Computed values

Calculations on LaPt$_{2}$Au$_{2}$ intermetallic (Immm, orthorhombic) with r²SCAN yield a N(E) within ~0.4 eV of E$_{F}$ of 0.330 states/eV per atom, a Voigt–Reuss–Hill shear modulus of 17.32 GPa, a Hill-averaged Young's modulus of 49.77 GPa, a maximum zone-centre phonon frequency ω$_{max}$ of the modelled cell of 189.6 cm^-1, a ν (Hill average) of 0.436 and a longitudinal wave speed c$_{L}$ in a polycrystal of 3.202 km/s. Calculations on 1T-zirconium ditelluride (P$\bar{3}$m1, trigonal) with r2SCAN+rVV10 yield a lattice constant a of 3.990 angstrom and a c of 6.718 angstrom. In the lab, it shows a = 3.95, c = 6.63 Å (octahedral, metal-rich sample). With HSE06, we obtain for a (11$\bar{2}$0) slab of MgCN$_{2}$ (magnesium cyanamide) (R$\bar{3}$m, rhombohedral) (6.5 Å film) a surface energy per unit area of 0.64 J/m2. With MVS, we obtain for β-lead(II) oxide (Pbcm, orthorhombic) an electron band mass of 0.36 m_e. Calculations on a (101) slab of WIr$_{5}$Al$_{4}$ intermetallic (P4/mmm, tetragonal) (11.4 Å film) with SG4 (remark: doubtful: it includes the strain energy of another functional's geometry) yield a surface energy per unit area of 3.14 J/m2. With r2SCAN+rVV10, we obtain for In$_{2}$Ge$_{2}$O$_{7}$ (indium germanate) (Fd$\bar{3}$m, cubic) a computed largest spacing between adjacent energy levels near the Fermi level of 2.108 eV and a computed electronic gap between occupied and empty levels of 2.108 eV. Experiment gives In2Ge2O7 (C2/m) a band gap of 4.43 eV. With optB88-vdW, we obtain for a (100) slab of LaPdNiGe$_{2}$ (lanthanum palladium nickel germanide) (P4/nmm, tetragonal) (4.2 Å film) an E$_{vac}$ − E$_{F}$ of 3.83 eV. Calculations on the (001) surface of Fe13Si2 (C2/m) (14.0 Å film) with r²SCAN yield a surface energy per unit area of 2.74 J/m2. Calculations on a neutral Nb-on-Be antisite (12-fold site) in Be12Nb (I4/mmm) (52-atom cell) with LDA yield a N(E) within ~0.4 eV of E$_{F}$ of 0.204 states/eV per atom. Calculations on a 2D sheet of ordered Zr$_{0.5}$Ti$_{0.5}$SeTe (Pm, monoclinic) (1 layer) with HISS yield a computed band gap of 0.00 eV. Calculations on the point defect S$_\text{W}^{0}$ (site 2 of 2) in ordered NbWS$_{3.5}$Te$_{0.5}$ (P3m1, trigonal) (36-atom cell) with rVV10 (remark: doubtful: the cells may differ in a second way, such as a distortion that only some of them made, so their differences needn't come from the stated change) yield a N(E) within ~0.4 eV of E$_{F}$ of 0.409 states/eV per atom. Calculations on a neutral Ga-on-In antisite (next to 3 As and 1 Sb) in In2Ga3AsSb4 (Cm) (30-atom cell) with r²SCAN yield an avg. 1NN radial relaxation around the defect (+ outward, − inward) of -0.131 angstrom and a maximum displacement of a host atom from its unrelaxed position of 0.140 angstrom.